Computed values

Compound & Symmetry & Method & Lowest optical phonon frequency at Γ (imaginary shown as negative) [1/cm] \\
\hline
Ge₃C & P3m1 & MACE-MPA-0 (machine-learned potential) & 51.01 \\